DFT results

At the r²SCAN level, Zr5NbN6 (C2/m, monoclinic) shows a unscreened plasma energy of free electrons of 6.44 eV, a least unscreened plasma energy over polarisations of 6.14 eV, a lowest plasmon of 3.45 eV, a width of clear window above plasmon of 0.00 eV, a plasmonic quality −ε1/ε2 at 633 nm of 3.7 and a sunlight absorbed by an opaque piece of 15 %.